Simulation summary

Ni3Cu [Pm-3m], (100) surface
functional: r2SCAN meta-GGA
surface energy γ: 2.32 J/m²

Sn2MgAs2 [R-3m], without spin polarization
functional: r2SCAN+rVV10
ρ_calc: 5.76 g/cc
cohesive energy E_c: 3.26 eV per atom
DOS at E_F: 0.222 per eV per atom

WBa3P4 [Pnma]
functional: r2SCAN meta-GGA
calculated electronic band gap: 1.06 eV

SrGaS3 [C2/c]
functional: r2SCAN meta-GGA
net magnetic moment μ: 0.00 μB/atom

RbFeO2 [P-62c]
functional: r2SCAN meta-GGA
net magnetic moment μ: 0.00 μB/atom

In2MgSrO5 [Cmcm]
functional: r2SCAN meta-GGA
ρ_calc: 6.16 g/cc
E_compound − E_competing phases: 56 meV per atom
cohesive energy E_c: 4.85 eV per atom

Li15PdTe8 [F-43m]
functional: r2SCAN meta-GGA
net magnetic moment μ: 0.04 μB/atom

YBiIrO5 [P21/c]
functional: r2SCAN+rVV10
ρ_calc: 9.23 g/cc
E_compound − E_competing phases: 120 meV per atom
cohesive energy E_c: 5.51 eV per atom

CoHfLaSi [Pmm2]
functional: r2SCAN meta-GGA
net magnetic moment μ: 0.28 μB/atom

B2As [C2/m]
functional: r2SCAN meta-GGA
ρ_calc: 4.07 g/cc
E_compound − E_competing phases: 11 meV per atom
cohesive energy E_c: 5.24 eV per atom

Sr27Se20S6 [Immm]
functional: r2SCANh
weight loss as selenium in the first decomposition step: 38.2 %

NiVB [P-62m]
functional: r2SCAN meta-GGA
formation energy: -0.52 eV per atom